Simulation summary

1. Sr2In2Al2Te5Se3 [No. 1]: PBEsol (remark: doubtful) mean clamped-ion dielectric constant 8.261, isotropically averaged refractive index n(λ → ∞) 2.874
2. Ba3La2Y2O9 (barium lanthanum yttrium oxide) [No. 146]: r2SCAN mean clamped-ion dielectric constant 3.928, isotropically averaged refractive index n(λ → ∞) 1.982, optical birefringence (extraordinary minus ordinary) 0.026
3. B3PAsSb [No. 8]: PBEsol (remark: doubtful) mean clamped-ion dielectric constant 10.56, mean phonon thermal conductivity κph at a temperature of 300 K 149.3 W/mK, mean κ_lat of the monoisotopic crystal at room temperature 171.1 W/mK, isotropically averaged refractive index n(λ → ∞) 3.250
4. LiICl2 [No. 194]: r2SCAN+D3(BJ)-ATM (remark: doubtful) mean clamped-ion dielectric constant 3.741, isotropically averaged refractive index n(λ → ∞) 1.934
5. CsZnSbBr6 [No. 149]: r2SCAN+D3(BJ) mean clamped-ion dielectric constant 3.481, isotropically averaged refractive index n(λ → ∞) 1.866, optical birefringence (extraordinary minus ordinary) -0.253
6. Be4S3O [No. 38]: PBEsol mean clamped-ion dielectric constant 5.025, isotropically averaged refractive index n(λ → ∞) 2.242
7. AgAlC4P2N2 [Cmm2]: PBEsol mean clamped-ion dielectric constant 2.805, isotropically averaged refractive index n(λ → ∞) 1.675
8. Ba5N2S2 [C2/m]: PBEsol (remark: doubtful) mean clamped-ion dielectric constant 7.016, isotropically averaged refractive index n(λ → ∞) 2.649
9. Na2YScSe4 (sodium yttrium scandium selenide) [No. 10]: r2SCAN mean clamped-ion dielectric constant 5.811, isotropically averaged refractive index n(λ → ∞) 2.410
10. RbHgBiBr5Cl [No. 1]: r2SCAN mean clamped-ion dielectric constant 3.469, isotropically averaged refractive index n(λ → ∞) 1.863
11. AgAu5TaNbS8 [No. 115]: PBEsol (remark: doubtful) mean clamped-ion dielectric constant 7.117, isotropically averaged refractive index n(λ → ∞) 2.668
12. Mg3Zn3S2TeSe3 [No. 8]: r2SCAN mean clamped-ion dielectric constant 5.223, isotropically averaged refractive index n(λ → ∞) 2.285